DFT (PBEsol) predicts that a nanosheet of InBiSb4Te9 (-0.8% biaxial strain in its plane) (remark: doubtful) has an electron affinity of 4.58 eV.